First-principles data

LaInTe2 (space group R3m), uniaxial strain ∥ [11-20]: -2% by DFT (LDA) → energy relative to the unstrained cell 1.286 meV/atom, uniaxial stress, positive in tension -0.587 GPa